Calculated properties

Formula	System	Theory	Remark	Emission linewidth at 0 K for electron capture by the +1 charge state [eV]
m-HfO₂	oxygen–hafnium divacancy (Vac_{O}–Vac_{Hf}), on O bonded to 3 Hf at 2.08 Å on average, magnetization 1 μB per cell at charge +1 and 0 μB per cell at charge 0	HISS	such values missed their lab check	0.51